- Al₃B₅N₈ (C2), -1.5% equibiaxial strain in (100): optB88-vdW computed band gap 3.07 eV
- TiWSe5 (I4mm): GGA-PBEsol computed band gap 0.00 eV
- PdPtGeSi (Pm): RPBE computed band gap 0.00 eV
- AlP (P6₃mc), using the AlAs cell parameters: GW (G0W0 from PBE) computed band gap 2.78 eV; vs experimental value: unstrained AlP (phase not stated): band gap 2.45 eV (approximate)
- Co₂Ge₂Sm (I4/mmm), -1.6% equibiaxial strain in (001): GGA-PBEsol computed band gap 0.00 eV
- Ca₂NiO₆V (P4/mmm): GGA-PBE computed band gap 0.00 eV
- N₂OTiZr (Cc), ε_biax = -3% in the (001) plane, all other strains zero: HSE06+D3(BJ)-ATM computed band gap 2.73 eV
- O₅TaV (P2/m), using the TaNbO₅ cell parameters: HSE06 computed band gap 1.79 eV